[DFT-r2SCAN] tetragonal La5Au2Sn intermetallic (space group No. 140): electrons per atom (filled shells, La 5d) = 2.2, band centre from the Fermi level (filled shells, La 5d) = -1.65 eV, electrons per atom (filled shells, La 4f) = 0.1, band centre from the Fermi level (filled shells, La 4f) = -1.42 eV, electrons per atom (filled shells, Au 5d) = 9.5, band centre from the Fermi level (filled shells, Au 5d) = -5.01 eV
[r2SCAN+rVV10] orthorhombic Ba7SbS5 (space group No. 63): electrons per atom (filled shells, Ba 5p) = 6.0, band centre from the Fermi level (filled shells, Ba 5p) = -14.25 eV, electrons per atom (filled shells, Sb 5s) = 1.8, band centre from the Fermi level (filled shells, Sb 5s) = -8.51 eV, electrons per atom (filled shells, Sb 5p) = 4.9, band centre from the Fermi level (filled shells, Sb 5p) = -1.73 eV
[DFT-r2SCAN] Hf2MnSi2 (space group P4/mbm): electrons per atom (filled shells, Hf 5d) = 3.3, band centre from the Fermi level (filled shells, Hf 5d) = -2.50 eV, electrons per atom (filled shells, Mn 3d) = 5.7, band centre from the Fermi level (filled shells, Mn 3d) = -2.33 eV, electrons per atom (filled shells, Si 3p) = 3.0, band centre from the Fermi level (filled shells, Si 3p) = -3.65 eV
[DFT-r2SCAN] orthorhombic FeRhPd2Pt2 intermetallic (space group No. 26): electrons per atom (filled shells, Pt 5d) = 9.0, band centre from the Fermi level (filled shells, Pt 5d) = -3.48 eV
[DFT-r2SCAN] V4C2As (space group Pnma): electrons per atom (filled shells, V 3d) = 3.9, band centre from the Fermi level (filled shells, V 3d) = -2.66 eV, electrons per atom (filled shells, C 2p) = 3.3, band centre from the Fermi level (filled shells, C 2p) = -4.51 eV, electrons per atom (filled shells, As 4s) = 1.5, band centre from the Fermi level (filled shells, As 4s) = -12.49 eV
[r2SCAN+rVV10] Sn(SCN)F (space group Pnma): electrons per atom (filled shells, Sn 5s) = 1.8, band centre from the valence band top (filled shells, Sn 5s) = -4.12 eV, electrons per atom (filled shells, Sn 5p) = 1.1, band centre from the valence band top (filled shells, Sn 5p) = -4.10 eV, electrons per atom (filled shells, C 2p) = 2.1, band centre from the valence band top (filled shells, C 2p) = -4.64 eV
[r2SCAN+rVV10] tetragonal cesium europium chloride Cs2EuCl4 (space group No. 139): electrons per atom (filled shells, Cl 3p) = 5.6, band centre from the valence band top (filled shells, Cl 3p) = -5.27 eV
[DFT-r2SCAN] rhombohedral sodium thallium tin oxide Na3Tl3SnO8 (space group No. 166): electrons per atom (filled shells, Sn 5p) = 0.9, band centre from the valence band top (filled shells, Sn 5p) = -2.99 eV, electrons per atom (filled shells, O 2p) = 5.0, band centre from the valence band top (filled shells, O 2p) = -1.69 eV
[r2SCAN+rVV10] tetragonal Ca8As5I (space group No. 82): electrons per atom (filled shells, As 4s) = 1.8, band centre from the valence band top (filled shells, As 4s) = -9.51 eV, electrons per atom (filled shells, As 4p) = 5.0, band centre from the valence band top (filled shells, As 4p) = -1.40 eV, electrons per atom (filled shells, I 5p) = 5.6, band centre from the valence band top (filled shells, I 5p) = -4.94 eV
[DFT-r2SCAN] rhombohedral iron titanium sulfide FeTi3S6 (space group No. 148): electrons per atom (filled shells, Fe 3d) = 6.3, band centre from the Fermi level (filled shells, Fe 3d) = -3.94 eV, electrons per atom (filled shells, Ti 3d) = 2.7, band centre from the Fermi level (filled shells, Ti 3d) = -3.40 eV, electrons per atom (filled shells, S 3p) = 4.7, band centre from the Fermi level (filled shells, S 3p) = -4.07 eV
[r2SCAN+rVV10] orthorhombic silver lead neptunium sulfide AgPb2NpS5 (space group No. 36): electrons per atom (filled shells, Ag 4d) = 9.7, band centre from the valence band top (filled shells, Ag 4d) = -3.48 eV, electrons per atom (filled shells, Pb 6s) = 1.9, band centre from the valence band top (filled shells, Pb 6s) = -6.96 eV, electrons per atom (filled shells, Pb 6p) = 1.5, electrons per atom (filled shells, Np 6d) = 2.6
[DFT-r2SCAN] tetragonal Pd9AuZn2 intermetallic (space group No. 123): electrons per atom (filled shells, Pd 4d) = 9.4, band centre from the Fermi level (filled shells, Pd 4d) = -2.51 eV, electrons per atom (filled shells, Au 5d) = 9.7, band centre from the Fermi level (filled shells, Au 5d) = -4.17 eV, electrons per atom (filled shells, Zn 3d) = 10, band centre from the Fermi level (filled shells, Zn 3d) = -6.97 eV